DFT results

According to r²SCAN, neutral V_P in niobium phosphide (NbP) (I41md) (36-site supercell) has an average outward relaxation of the first-neighbor shell around the defect of 0.018 Å and a maximum atomic displacement in the host lattice of 0.054 Å.
According to PBEsol, neutral V_S in galena (PbS) (54-site supercell) has an average outward relaxation of the first-neighbor shell around the defect of -0.065 Å and a maximum atomic displacement in the host lattice of 0.065 Å.
At the rev-vdW-DF2 level, neutral V_Sn in SnPbSeTe (P4/nmm) (32-site supercell) shows an average outward relaxation of the first-neighbor shell around the defect of -0.026 Å and a maximum atomic displacement in the host lattice of 0.124 Å.
According to PBEsol, neutral V_In (site 2 of 5) in Lu-La-In-Ga compound Lu2LaIn5Ga4 (Pmm2) (24-site supercell) has an average outward relaxation of the first-neighbor shell around the defect of -0.096 Å and a maximum atomic displacement in the host lattice of 0.534 Å.
According to r2SCAN+D3(BJ), a neutral S-on-Se antisite (site 4 of 4) in WMoS2Se2 (Pm) (24-atom cell) has an average outward relaxation of the first-neighbor shell around the defect of -0.020 Å and a maximum atomic displacement in the host lattice of 0.025 Å.
At the PBEsol level, neutral In_Sc (site 1 of 2) in yttrium scandium indium nitride (Y2Sc2InN5) (Cm) (30-site supercell) shows an average outward relaxation of the first-neighbor shell around the defect of 0.073 Å and a maximum atomic displacement in the host lattice of 0.094 Å.
At the PBE level, a neutral As vacancy (site 3 of 6) in ScBAs2 (Cm) (36-atom cell) shows an average outward relaxation of the first-neighbor shell around the defect of 0.637 Å and a maximum atomic displacement in the host lattice of 1.536 Å.
According to PBE, neutral As_P (site 2 of 3) in In5P3AsSb (Cm) (30-site supercell) has an average outward relaxation of the first-neighbor shell around the defect of 0.064 Å and a maximum atomic displacement in the host lattice of 0.066 Å.
According to LDA, neutral V_Al (next to 1 As and 3 P) in Al2AsP (P3m1) (32-site supercell) has an average outward relaxation of the first-neighbor shell around the defect of -0.021 Å and a maximum atomic displacement in the host lattice of 0.382 Å.
According to PBE, neutral Sb_P (next to 5 In) in In2AlP2Sb (I4mm) (30-site supercell) has an average outward relaxation of the first-neighbor shell around the defect of 0.361 Å and a maximum atomic displacement in the host lattice of 1.765 Å.
According to PBEsol, neutral V_N in aluminum nitride (AlN) (F-43m) (54-site supercell) has an average outward relaxation of the first-neighbor shell around the defect of 0.022 Å and a maximum atomic displacement in the host lattice of 0.022 Å.
According to r2SCAN+D3(BJ), neutral V_S (site 5 of 8) in niobium tungsten molybdenum sulfide (NbW2MoS8) (P3m1) (36-site supercell) has an average outward relaxation of the first-neighbor shell around the defect of 0.005 Å and a maximum atomic displacement in the host lattice of 0.104 Å.
At the PBE level, neutral V_Ge (next to 4 Si) in SnSi2Ge3 (P3m1) (24-site supercell) shows an average outward relaxation of the first-neighbor shell around the defect of -0.618 Å and a maximum atomic displacement in the host lattice of 2.070 Å.
At the PBEsol level, neutral V_Si (next to 1 Mo, 3 Nb, 5 Si and 1 W) in niobium tungsten molybdenum silicide (NbWMoSi6) (Fmm2) (27-site supercell) shows an average outward relaxation of the first-neighbor shell around the defect of 0.010 Å and a maximum atomic displacement in the host lattice of 0.071 Å.
According to rev-vdW-DF2, neutral V_Se (site 4 of 4) in WSeTe (P3m1) (36-site supercell) has an average outward relaxation of the first-neighbor shell around the defect of -0.133 Å and a maximum atomic displacement in the host lattice of 0.151 Å.
According to LDA, neutral V_Ti in lead titanium oxide (PbTiO3) (P4mm) (30-site supercell) has an average outward relaxation of the first-neighbor shell around the defect of 0.250 Å and a maximum atomic displacement in the host lattice of 1.196 Å.
At the PBEsol level, neutral V_Al in aluminum antimonide (AlSb) (I-4m2) (+1.6% biaxial strain in the (001) plane, 54-atom supercell) shows an average outward relaxation of the first-neighbor shell around the defect of -0.231 Å and a maximum atomic displacement in the host lattice of 0.240 Å.
At the PBEsol level, neutral Ca_Ir in strontium calcium iridium oxide (SrCaIr3O8) (R3m) (26-site supercell) shows an average outward relaxation of the first-neighbor shell around the defect of 0.239 Å and a maximum atomic displacement in the host lattice of 0.272 Å.
At the r2SCAN+D3(BJ) level, neutral V_Se in TaWS3Se (P3m1) (24-site supercell) shows an average outward relaxation of the first-neighbor shell around the defect of -0.056 Å and a maximum atomic displacement in the host lattice of 0.068 Å.
At the PBEsol level, neutral Sn_Hg in cadmium mercury tin sulfide (CdHgSnS4) (I-4) (35-site supercell) shows an average outward relaxation of the first-neighbor shell around the defect of 0.190 Å and a maximum atomic displacement in the host lattice of 0.190 Å.
At the PBE level, neutral V_Zn in cadmium mercury zinc sulfide (CdHgZnS3) (P3m1) (24-site supercell) shows an average outward relaxation of the first-neighbor shell around the defect of 0.029 Å and a maximum atomic displacement in the host lattice of 0.168 Å.
According to r²SCAN, neutral V_N (site 2 of 4) in Hf2Zr3CN4 (Cm) (30-site supercell) has an average outward relaxation of the first-neighbor shell around the defect of 0.060 Å and a maximum atomic displacement in the host lattice of 0.081 Å.
At the PBEsol level, a neutral Y-on-Sc antisite in YScIn2N4 (P4/mmm) (32-atom cell) shows an average outward relaxation of the first-neighbor shell around the defect of 0.067 Å and a maximum atomic displacement in the host lattice of 0.091 Å.
At the PBEsol level, a neutral As-on-Pt antisite in BaPtAs (P213) (24-atom cell) shows an average outward relaxation of the first-neighbor shell around the defect of 0.172 Å and a maximum atomic displacement in the host lattice of 0.172 Å.
According to PBE, a neutral Al vacancy (site 2 of 3) in GaAl3O6 (Cm) (30-atom cell) has an average outward relaxation of the first-neighbor shell around the defect of 0.203 Å and a maximum atomic displacement in the host lattice of 0.368 Å.
According to PBE, a neutral Sr vacancy in Sr2TiTaO6 (P4/mmm) (30-atom cell) has an average outward relaxation of the first-neighbor shell around the defect of 0.063 Å and a maximum atomic displacement in the host lattice of 0.119 Å.
At the PBEsol level, neutral V_Ti in Ti2BSn (P63/mmc) (32-site supercell) shows an average outward relaxation of the first-neighbor shell around the defect of -0.107 Å and a maximum atomic displacement in the host lattice of 0.107 Å.
According to PBEsol, neutral V_Ti in hafnium zirconium titanium oxide (HfZrTi2O8) (C222) (36-site supercell) has an average outward relaxation of the first-neighbor shell around the defect of -0.071 Å and a maximum atomic displacement in the host lattice of 0.893 Å.
At the PBEsol level, neutral V_P in Ga3AlPAs3 (R3m) (32-site supercell) shows an average outward relaxation of the first-neighbor shell around the defect of -0.115 Å and a maximum atomic displacement in the host lattice of 0.548 Å.
At the PBE level, neutral Sb_Pt in half-Heusler MgPtSb (24-site supercell) shows an average outward relaxation of the first-neighbor shell around the defect of 0.228 Å and a maximum atomic displacement in the host lattice of 0.231 Å.
At the r²SCAN level, neutral V_Te in lithium thallium telluride (Li3TlTe3) (Pm-3m) (28-site supercell) shows an average outward relaxation of the first-neighbor shell around the defect of 0.214 Å and a maximum atomic displacement in the host lattice of 0.312 Å.
According to PBE, neutral V_Nb (6-fold site) in tantalum niobium nitride (TaNbN2) (Cm) (24-site supercell) has an average outward relaxation of the first-neighbor shell around the defect of 0.087 Å and a maximum atomic displacement in the host lattice of 0.118 Å.